Computed values

According to r²SCAN with semicore states, a Zn atom (bonded to 4 O at 1.90 to 2.31 Å) in amorphous InGaZnO₄ cooled from the melt at 270 K/ps (quenched structure 8, no defects) (remark: such values missed their lab check; a learned potential made the glass) has a ⁶⁷Zn NMR quadrupolar coupling parameter C_Q of -35.4 MHz. According to r²SCAN+rVV10, the coincidence interface of C54 TiSi2(001) with bcc Ta(110) (matched at 6:15 surface cells, rotated by 10.7°, Ta strained by 1.6% and 0.2%, with a the shortest axis and c the longest) (remark: the same calculation in r2SCAN missed its lab check; an idealized interface) has an interfacial work of adhesion of 4.49 J/m² and a work of separation for a clean split at the interface, with no atoms transferred between the faces of 4.50 J/m².